First-principles data

BLYP predicts that Ir2CoNiAl4 (P4/mmm) has a density of states within about 0.4 eV of the Fermi level of 0.395 states/eV per atom, a spin polarisation near the Fermi level of 6.65 % and a largest spin moment on one atom of 0.427 μB.